First-principles data

bare (1̄11)-oriented monoclinic HfO₂ surface, one impact of a neutral 25 eV Cl atom, normal incidence (θ = 0°), target point 0.1 Å from the highest Hf atom, passing 1.69 Å from O at top level and 0.10 Å from Hf 0.9 Å beneath the top, slab held at 0 K / r2SCAN molecular dynamics (remark: the total energy wasn't well conserved; one trajectory, not a mean) / greatest recoil energy of any of the slab's O atoms 1.90 eV / greatest recoil energy of any of the slab's Hf atoms 11.72 eV